Computed values

* Pb3Sn3Se2Te4 (space group C2/m): r²SCAN (remark: without LO-TO splitting) highest phonon wavenumber at q = 0 (without LO–TO splitting) 125 cm^-1
* Au₂BiIn (space group Pm), pressurized to 2 GPa: r²SCAN (remark: without LO-TO splitting) highest phonon wavenumber at q = 0 (without LO–TO splitting) 123 cm^-1